Calculated properties

HSE06 hybrid DFT gives Y2InGa2N5 (I4mm) a theoretical smallest direct gap of 1.471 eV and a median energy of the optical transitions of 6.185 eV.
AM05 predicts that Ta$_{2}$Nb$_{3}$Ti$_{2}$ (R$\bar{3}$m) (in the Ta$_{2}$W$_{3}$Ti$_{2}$ lattice) has a density of states within about 0.2 eV of the Fermi level of 1.592 states/eV per atom.
r2SCAN meta-GGA gives HfNi$_{3}$Si$_{4}$ (Pm) (biaxially strained by -4.5% in the (010) plane) a longest distance from Ni to its first shell of neighbours of 2.474 Å and a strain normal to the (010) plane of 5.458 %.
Experiment gives unstrained C (graphite, P63/mmc) a band gap of 0.0 eV (0 K). r2SCAN+rVV10 predicts that graphite (C) (P63/mmc) (-0.75% uniaxial strain along [1-100]) has a theoretical band gap of 0.00 eV.